DFT results

- SrNiSi₃ (I4mm): r²SCAN superconducting gap 0.13 meV, gap spread 66 %, London penetration depth 49 nm, coherence length 800 nm, Sommerfeld coefficient with phonon enhancement 5.4 mJ/(K² mol of formula units), states of both spins at Fermi level 0.32 per eV per atom